Simulation summary

crystal, space group, case, method, remark, result, experiment
rhombohedral CBrN, R3m, -, HISS+SOC, -, electron band mass 0.89 m0, -
orthorhombic AuCo2Zr2, Immm, -, r²SCAN, "doubtful: the cells may be in different spin or electronic states, so their differences needn't come from the stated change", electronic DOS in a window of about ±0.2 eV centered on the Fermi energy 0.549 states/eV per atom, -
hexagonal AlNb2N, P63/mmc, -2.4% biaxial strain in the (10-10) plane, r²SCAN, -, electronic DOS in a window of about ±0.2 eV centered on the Fermi energy 0.257 states/eV per atom; E_strained − E_unstrained 18.33 meV per atom; mean biaxial stress (tension positive) -8.649 GPa, -
tetragonal ordered PbSe0.5S0.5, P4/mmm, -, r²SCAN, -, lattice parameter along the a axis 4.301 Å; c-axis length 6.078 Å; calculated density 7.760 g/cm3; mean nearest-neighbour distance 3.039 Å; minimum distance from S to its nearest neighbors 3.039 Å; largest S–ligand distance in the first coordination shell 3.041 Å, -
monoclinic ordered Sn0.5Ge0.5Se0.125S0.125Te0.75, Pm, +1% biaxial strain in the (001) plane, PET-OMAD-S (machine-learned potential), -, average volume per atom 27.2 Å^3/atom, -
MoSiGe, P3212, -, B1WC, -, calculated direct band gap 1.119 eV, -
HgCd3S3Te, P3m1, -, GGA-PBEsol, -, formation energy per atom -0.41 eV/atom, -
CsCl-type BaO, Pm-3m, -, GGA-PBEsol, -, formation energy per atom -2.31 eV/atom, BaO (Fm-3m): formation enthalpy = -554 kJ/mol (298 K)
V2Cr3Ru, R-3m, on the lattice of Ta2Cr3Ru, r2SCAN+SOC, -, electronic DOS in a window of about ±0.2 eV centered on the Fermi energy 1.223 states/eV per atom; maximum spin magnetic moment on a single atom 1.326 Bohr magnetons; maximum absolute local orbital moment 0.038 Bohr magnetons, -
cubic SnTi3, Pm-3m, -, PBEsol+DMFT, -, maximum long-time d-shell magnetic moment in the paramagnetic phase 0.374 Bohr magnetons; maximum equal-time d-shell moment 1.699 Bohr magnetons; m*/m_band 1.347, -
monoclinic HgSnPb2S4, P2/m, on the lattice of Pb2SnHgSe4, LDA, -, electronic DOS in a window of about ±0.2 eV centered on the Fermi energy 0.103 states/eV per atom, -
tetragonal In2Cu9Ge, P4/mmm, +1% biaxial strain in the (110) plane, HSE06, -, calculated E_gap 0.00 eV, -
trigonal Pb2SrTe3, P-3m1, -, HSE06, -, formation energy per atom -0.95 eV/atom, -
UCoGe, P63/mmc, -, r²SCAN, -, electronic DOS in a window of about ±0.2 eV centered on the Fermi energy 0.760 states/eV per atom; spin polarization near the Fermi level 47.37 %; maximum spin magnetic moment on a single atom 1.533 Bohr magnetons, -
trigonal Al2TeO6, P-31m, +1.5% biaxial strain in the (11-20) plane, HSE06, -, average volume per atom 9.4 Å^3/atom, -
Pd2BiTe, P-6m2, +2.4% uniaxial strain along [1-100], r²SCAN, -, average volume per atom 22.3 Å^3/atom, -
orthorhombic PdTeSe, Pmn21, -, PET-OMat-S (machine-learned potential), -, average volume per atom 23.6 Å^3/atom, -
cubic Mn4WZr, F-43m, -, GGA-PBEsol, -, average volume per atom 12.9 Å^3/atom, -
SrCaSnPbTe4, P2/m, -, HSE06, -, calculated E_gap 1.74 eV, -
hexagonal UAs, P63/mmc, -, GGA-PBEsol, -, formation energy per atom -0.01 eV/atom, UAs (Fm-3m): formation enthalpy = -234.3 kJ/mol (298 K)
Mo5Al2C2N, R-3m, -, GGA-PBEsol, -, average volume per atom 12.5 Å^3/atom, -
Fe7Pb7F34, C2/m, -, r2SCAN+rVV10, not the ground state, formation energy per atom -2.63 eV/atom, -
orthorhombic Al7Co5, Amm2, +3% shear strain between [100] and [010], GGA-PBEsol, -, net magnetic moment μ 0.06 μB per atom, -
rhombohedral ordered In0.4Al0.6P, R3m, +2% biaxial strain in the (0001) plane, LDA, -, hole effective mass (harmonic mean over directions) 0.266 m0, -